Simulation summary

rhombohedral La₂GeS (#166), (101̄7)-oriented surface; r2SCAN+rVV10; E_vac − EF 3.46 eV